When monoclinic YHO2 is calculated with MACE-MPA-0 (machine-learned potential), the atomic volume is 11.4 Å³/atom.

We ran HSE06+D3 on Ga2O2ClBr in Pmm2 and found that its D_calc is 4.609 g/cc, its average nearest-neighbor distance ⟨dNN⟩ is 2.092 Å, its lattice parameter along the a axis is 3.318 Å, its b lattice parameter is 3.714 Å, its c-axis length is 8.384 Å and its average distance from the Ga site to its first coordination shell is 2.080 Å.

When Y2AuMg in Fm-3m (biaxially strained by +2% in the (111) plane) is calculated with r2SCAN meta-GGA, the atomic volume is 25.4 Å³/atom.

When CsErCdTe3 in Cmcm (+0.75% uniaxial deformation along [001]) is calculated with r2SCAN meta-GGA, the largest single-site spin moment (m_max) is 2.841 μ_B.

We ran GGA-PBEsol on CuGaClBr3 in P1 and found that its atomic volume is 28.0 Å³/atom.

When Zr3Se2 in I4/mmm (at 4.5 GPa) is calculated with HSE06+D3(BJ), the atomic volume is 19.2 Å³/atom.

We ran HSE06 hybrid DFT on CsKInBi in R3m (pressurized to 0.5 GPa) and found that its atomic volume is 43.4 Å³/atom.

When TaW2Al5 in P4/mmm is calculated with optB88-vdW, the atomic volume is 15.7 Å³/atom.

We ran r2SCAN meta-GGA on In6AlAs6Sb in R3m and found that its atomic volume is 28.6 Å³/atom.

We ran r2SCAN meta-GGA on BaPdSiGe2 in I4mm and found that its N(E) within ~0.2 eV of EF is 0.378 states/eV per atom.

We ran evGW0@r2SCAN on GeI3 in R-3 (keeping the SiI3 lattice) and found that its calculated minimum vertical band gap is 4.264 eV.

We ran MACE-MPA-0 (machine-learned potential) on PbSrSc4O8 in P-31m (remark: without LO-TO splitting) and found that its highest optical phonon frequency at Γ is 781 cm-1.

When AgC2N3 in Cmcm (-1% uniaxial strain along [001]) is calculated with HSE06 hybrid DFT, the calculated minimum vertical band gap is 4.577 eV.

When CoPtNiSi6 in P3m1 is calculated with GGA-PBEsol, the N(E) within ~0.2 eV of EF is 0.189 states/eV per atom.

We ran GAM on C3S8 in P-1 (remark: doubtful: it includes the strain energy of another functional's geometry) and found that its E_form is 0.14 eV/atom.

When unstrained SiO2 (amorphous) is measured, the refractive index is 1.46 (glass). When unstrained SiO2 (α-quartz, P3121) is measured, the exciton binding energy is 0.6 eV (single crystal, approximate, absorption edge minus first exciton peak). When moganite (SiO2) in C2/c (+0.8% biaxial strain in the (010) plane) is calculated with HSE06+BSE, the binding energy Eb of the lowest-energy direct exciton is 1.129 eV and the refractive index at λ = 589 nm from the Bethe–Salpeter equation is 1.596.

When MgPd2Zn in P4/mmm (P4/mmm-ordered, unlike-pair fraction 67%) is calculated with DFT-LDA, the calculated band gap is 0.00 eV.

We ran r2SCAN meta-GGA on CsRbIrCl4Br2 in I-4m2 (biaxially strained by +3.6% in the (001) plane) and found that its lattice parameter along the a axis is 7.711 Å, its c-axis length is 9.382 Å, its D_calc is 4.240 g/cc, its average nearest-neighbor distance ⟨dNN⟩ is 2.657 Å, its shortest Br–X distance (X in the first shell) is 2.464 Å and its first-shell Br bond distance (max.) is 2.464 Å.

We ran HSE06 hybrid DFT on HgAg4 in Immm and found that its E_form is -0.01 eV/atom.

When T′-lanthanum cuprate is calculated with GGA-PBEsol, the E_form is -2.73 eV/atom.

When K2NbCl2Br4 in C2/m is calculated with r2SCAN meta-GGA, the lattice parameter along the a axis is 12.27 Å, the b lattice parameter is 7.434 Å, the c-axis length is 7.546 Å, the D_calc is 3.424 g/cc, the average nearest-neighbor distance ⟨dNN⟩ is 2.667 Å and the lattice angle β of the conventional cell is 127.7 degrees.

We ran r2SCAN meta-GGA on SrRuFeO6 in P-31c (biaxially strained by -4.5% in the (0001) plane) and found that its calculated band gap is 0.37 eV.

When Ce2FeGe4 in Amm2 (-1% uniaxial deformation along [100]) is calculated with GGA-PBEsol, the lattice parameter along the a axis is 4.078 Å, the b lattice parameter is 4.168 Å, the c-axis length is 15.94 Å, the D_calc is 7.683 g/cc, the average nearest-neighbor distance ⟨dNN⟩ is 2.559 Å and the shortest Fe–X distance (X in the first shell) is 2.302 Å.

We ran rMS-RPBEl on LuBiO2 in R-3m (-1.5% uniaxial deformation along [0001]) and found that its calculated band gap is 0.00 eV.

When Cu5Zn4In in P4/mmm (-1.6% uniaxial deformation along [110]) is calculated with r2SCAN meta-GGA, the atomic volume is 13.2 Å³/atom.

In the lab, SrO (Fm-3m) at ambient pressure shows an electron mass of 0.77 m_e (polaron, Hall mobility). We ran TASK on strontium oxide (SrO) in Pm-3m (pressurized to 10 GPa) and found that its electron effective mass is 0.50 mₑ.

When ZnSe in P63mc (-2.4% uniaxial strain along [11-20]) is calculated with r2SCAN meta-GGA, the lowest zone-centre optic mode frequency (negative when imaginary) is 20.86 cm-1.

We ran MACE-MPA-0 (machine-learned potential) on VFeRhPt in Pmmm and found that its arithmetic mean of the Voigt and Reuss shear moduli is 124.0 GPa, its E_VRH is 314.3 GPa, its Poisson's ratio νH in the Hill approximation is 0.268, its longitudinal sound velocity vl (polycrystalline) is 5.633 km/s, its polycrystalline shear wave velocity is 3.173 km/s and its elastic Debye temperature θD is 439.8 K.

When Al4Se4BrClI2 in P1 is calculated with DFT-LDA (remark: doubtful), the hole effective mass (harmonic mean over directions) is 0.699 mₑ.

We ran BLYP on Au6In5 in C2/m (-3% uniaxial deformation along [100]) and found that its N(E) within ~0.4 eV of EF is 0.333 states/eV per atom.

We ran GFN1-xTB (tight binding) on HfSi5N8 in I-4 (remark: without LO-TO splitting) and found that its highest optical phonon frequency at Γ is 855 cm-1.

Experiment gives Ne (solid, Fm-3m) a band gap of 21.5 eV (4.2 K, exciton absorption series limit). When neon (Ne) in P6_3/mmc is calculated with MS0, the calculated band gap is 12.70 eV.